Computed values

When (0001)-oriented wurtzite AlN between short-circuited (110)-oriented IrAl electrodes (8 cation layers thick, CsCl-type IrAl strained to match the film, single domain with abrupt interfaces, layers numbered along the polarization direction) is calculated with r2SCAN+rVV10 (remark: not checked against measurements; the electrode is strained by up to 5.8%), the out-of-plane polar cation-anion offset in cation plane 7 is 0.59 Å and the out-of-plane polar cation-anion offset in cation plane 8 is 0.62 Å. We ran r2SCAN+rVV10 on a shorted capacitor of tetragonal (P4mm) BaTiO3 (001) between Cr(001) electrodes (17 cation planes thick, ending in TiO2, bcc Cr strained to fit the film, abrupt single-domain model, planes counted from the interface that the polarization points away from) (remark: not checked against measurements) and found that its out-of-plane polar cation-anion offset in cation plane 7 is 0.10 Å, its out-of-plane polar cation-anion offset in cation plane 8 is 0.08 Å, its out-of-plane polar cation-anion offset in cation plane 9 is 0.10 Å, its out-of-plane polar cation-anion offset in cation plane 10 is 0.08 Å, its out-of-plane polar cation-anion offset in cation plane 11 is 0.10 Å and its out-of-plane polar cation-anion offset in cation plane 12 is 0.08 Å. We ran r2SCAN+rVV10 on a short-circuited Ru(0001)/wurtzite GaN(0001)/Ru(0001) capacitor (8 cation planes thick, hcp Ru strained to fit the film, abrupt single-domain model, planes counted from the interface that the polarization points away from) (remark: not checked against measurements) and found that its out-of-plane polar cation-anion offset in cation plane 7 is 0.64 Å and its out-of-plane polar cation-anion offset in cation plane 8 is 0.70 Å. When a short-circuited LaNiO$_{3}$(001)/wurtzite AlN(0001)/LaNiO$_{3}$(001) capacitor with LaO-terminated electrodes (8 cation planes thick, cubic perovskite LaNiO3 strained to fit the film, abrupt single-domain model, planes counted from the interface that the polarization points away from) is calculated with r2SCAN+rVV10 (remark: not checked against measurements; an electrode reconstructed), the out-of-plane polar cation-anion offset in cation plane 7 is 0.51 Å and the out-of-plane polar cation-anion offset in cation plane 8 is 0.45 Å. When a short-circuited capacitor of tetragonal P4mm KNbO$_{3}$(001) with Rh-terminated RhAl(001) electrodes (t$_{FE}$ = 17 cation layers, NbO$_{2}$-terminated, RhAl (CsCl type) strained to the FE lattice, sharp interfaces, single domain, layer index starting at the interface at the tail of P) is calculated with r2SCAN+rVV10 (remark: not checked against measurements; the electrode is strained by up to 5.6%), the out-of-plane polar cation-anion offset in cation plane 7 is 0.13 Å, the out-of-plane polar cation-anion offset in cation plane 8 is 0.08 Å, the out-of-plane polar cation-anion offset in cation plane 9 is 0.13 Å, the out-of-plane polar cation-anion offset in cation plane 10 is 0.08 Å, the out-of-plane polar cation-anion offset in cation plane 11 is 0.13 Å and the out-of-plane polar cation-anion offset in cation plane 12 is 0.08 Å. When a short-circuited capacitor of tetragonal P4mm BaTiO$_{3}$(001) with Rh-terminated RhAl(001) electrodes (t$_{FE}$ = 17 cation layers, TiO$_{2}$-terminated, RhAl (CsCl type) strained to the FE lattice, sharp interfaces, single domain, layer index starting at the interface at the tail of P) is calculated with r2SCAN+rVV10 (remark: not checked against measurements; the electrode is strained by up to 5.7%), the out-of-plane polar cation-anion offset in cation plane 7 is 0.11 Å, the out-of-plane polar cation-anion offset in cation plane 8 is 0.09 Å, the out-of-plane polar cation-anion offset in cation plane 9 is 0.11 Å, the out-of-plane polar cation-anion offset in cation plane 10 is 0.09 Å, the out-of-plane polar cation-anion offset in cation plane 11 is 0.11 Å and the out-of-plane polar cation-anion offset in cation plane 12 is 0.09 Å. We ran r2SCAN+rVV10 on a (001)-oriented ferroelectric PbTiO$_{3}$ film (P4mm) sandwiched between short-circuited VN(001) electrodes (17 cation planes thick, ending in TiO2, rock-salt VN strained to fit the film, abrupt single-domain model, planes counted from the interface that the polarization points away from) (remark: not checked against measurements; the electrode is strained by up to 5.3%) and found that its out-of-plane polar cation-anion offset in cation plane 7 is 0.30 Å, its out-of-plane polar cation-anion offset in cation plane 8 is 0.39 Å, its out-of-plane polar cation-anion offset in cation plane 9 is 0.29 Å, its out-of-plane polar cation-anion offset in cation plane 10 is 0.38 Å, its out-of-plane polar cation-anion offset in cation plane 11 is 0.29 Å and its out-of-plane polar cation-anion offset in cation plane 12 is 0.37 Å. We ran r2SCAN+rVV10 on a short-circuited Re(0001)/wurtzite Al$_{0.67}$Sc$_{0.33}$N(0001)/Re(0001) capacitor (8 cation planes thick, ordered alloy with zigzag chains of the rarer cation, hcp Re strained to fit the film, abrupt single-domain model, planes counted from the interface that the polarization points away from) (remark: not checked against measurements) and found that its out-of-plane polar cation-anion offset in cation plane 7 is 0.50 Å and its out-of-plane polar cation-anion offset in cation plane 8 is 0.55 Å. When a short-circuited capacitor of tetragonal P4mm PbTiO$_{3}$(001) with Ru-terminated RuAl(001) electrodes (t$_{FE}$ = 17 cation layers, TiO$_{2}$-terminated, RuAl (CsCl type) strained to the FE lattice, sharp interfaces, single domain, layer index starting at the interface at the tail of P) is calculated with r2SCAN+rVV10 (remark: not checked against measurements; the electrode is strained by up to 8.0%), the out-of-plane polar cation-anion offset in cation plane 7 is 0.29 Å, the out-of-plane polar cation-anion offset in cation plane 8 is 0.38 Å, the out-of-plane polar cation-anion offset in cation plane 9 is 0.29 Å, the out-of-plane polar cation-anion offset in cation plane 10 is 0.37 Å, the out-of-plane polar cation-anion offset in cation plane 11 is 0.29 Å and the out-of-plane polar cation-anion offset in cation plane 12 is 0.37 Å. When a shorted capacitor of tetragonal (P4mm) PbTiO3 (001) between Rh-ended RhAl(001) electrodes (16 cation planes thick, ending in TiO2 below and PbO above, CsCl-type RhAl strained to fit the film, abrupt single-domain model, polarized away from the top interface, planes counted from the interface that the polarization points away from) is calculated with r2SCAN+rVV10 (remark: not checked against measurements; the electrode is strained by up to 7.8%), the out-of-plane polar cation-anion offset in cation plane 7 is 0.34 Å, the out-of-plane polar cation-anion offset in cation plane 8 is 0.27 Å, the out-of-plane polar cation-anion offset in cation plane 9 is 0.34 Å, the out-of-plane polar cation-anion offset in cation plane 10 is 0.27 Å, the out-of-plane polar cation-anion offset in cation plane 11 is 0.34 Å and the out-of-plane polar cation-anion offset in cation plane 12 is 0.26 Å. We ran r2SCAN+rVV10 on a shorted capacitor of wurtzite Al0.67Sc0.33N (0001) between Ti-ended TiN(111) electrodes (8 cation planes thick, ordered alloy with zigzag chains of the rarer cation, at +1% biaxial strain, rock-salt TiN strained to fit the film, abrupt single-domain model, planes counted from the interface that the polarization points away from) (remark: not checked against measurements) and found that its out-of-plane polar cation-anion offset in cation plane 7 is 0.50 Å and its out-of-plane polar cation-anion offset in cation plane 8 is 0.53 Å. When a shorted capacitor of tetragonal (P4mm) PbTiO3 (001) between SrO-ended SrRuO3(001) electrodes (17 cation planes thick, ending in TiO2, cubic perovskite SrRuO3 strained to fit the film, abrupt single-domain model, with Al in place of all the outermost cations at its top interface, polarized toward the top interface, reached by spontaneous reversal from the opposite polarity, planes counted from the interface that the polarization points away from) is calculated with r2SCAN+rVV10 (remark: not checked against measurements), the out-of-plane polar cation-anion offset in cation plane 7 is 0.28 Å, the out-of-plane polar cation-anion offset in cation plane 8 is 0.37 Å, the out-of-plane polar cation-anion offset in cation plane 9 is 0.28 Å, the out-of-plane polar cation-anion offset in cation plane 10 is 0.37 Å, the out-of-plane polar cation-anion offset in cation plane 11 is 0.29 Å and the out-of-plane polar cation-anion offset in cation plane 12 is 0.37 Å. We ran r2SCAN+rVV10 on a shorted capacitor of polar (Pca21) Hf0.5Zr0.5O2 (001) between W(110) electrodes (8 cation planes thick, ordered alloy, bcc W strained to fit the film, abrupt single-domain model, polarization counted from cubic fluorite, with Ta in place of all the outermost cations and 1/2 O added for each outermost cation at its top interface, polarized away from the top interface, planes counted from the interface that the polarization points away from) (remark: not checked against measurements) and found that its out-of-plane polar cation-anion offset in cation plane 7 is 0.30 Å. When ferroelectric t-BaTiO$_{3}$(001) (P4mm) between (001)-oriented platinum plates with no voltage across them (21 cation planes thick, ending in BaO, fcc Pt strained to fit the film, abrupt single-domain model, planes counted from the interface that the polarization points away from) is calculated with r2SCAN+rVV10 (remark: not checked against measurements), the out-of-plane polar cation-anion offset in cation plane 7 is 0.15 Å, the out-of-plane polar cation-anion offset in cation plane 8 is 0.16 Å, the out-of-plane polar cation-anion offset in cation plane 9 is 0.15 Å, the out-of-plane polar cation-anion offset in cation plane 10 is 0.16 Å, the out-of-plane polar cation-anion offset in cation plane 11 is 0.15 Å and the out-of-plane polar cation-anion offset in cation plane 12 is 0.16 Å. When a shorted capacitor of wurtzite Zn0.67Mg0.33O (0001) between N-ended TiN(111) electrodes (8 cation planes thick, ordered alloy with zigzag chains of the rarer cation, rock-salt TiN strained to fit the film, abrupt single-domain model, planes counted from the interface that the polarization points away from) is calculated with r2SCAN+rVV10 (remark: not checked against measurements; the electrode is strained by up to 6.1%; an electrode reconstructed), the out-of-plane polar cation-anion offset in cation plane 7 is 0.62 Å and the out-of-plane polar cation-anion offset in cation plane 8 is 0.67 Å. When a tetragonal PbTiO$_{3}$(001) film (space group P4mm) between two short-circuited SrO-terminated SrMoO$_{3}$(001) electrodes (17 cation planes thick, ending in TiO2, cubic perovskite SrMoO3 strained to fit the film, abrupt single-domain model, planes counted from the interface that the polarization points away from) is calculated with r2SCAN+rVV10 (remark: not checked against measurements), the out-of-plane polar cation-anion offset in cation plane 7 is 0.25 Å, the out-of-plane polar cation-anion offset in cation plane 8 is 0.31 Å, the out-of-plane polar cation-anion offset in cation plane 9 is 0.25 Å, the out-of-plane polar cation-anion offset in cation plane 10 is 0.31 Å, the out-of-plane polar cation-anion offset in cation plane 11 is 0.24 Å and the out-of-plane polar cation-anion offset in cation plane 12 is 0.30 Å.